Simulation summary

rutile germanium dioxide (input structure in space group 58, Pnnm) was studied in DFT-PBE, where its energy relative to the rutile structure equals 0.000 meV/atom.
fluorite ruthenium dioxide was studied in DFT-PBEsol, where its energy relative to the rutile structure equals 167.0 meV/atom.
Within MACE-MPA-0 (machine-learned potential), rutile CrO2 [P42/mnm] (started as Pnnm) is found to have an energy relative to the rutile structure of 0.000 meV/atom.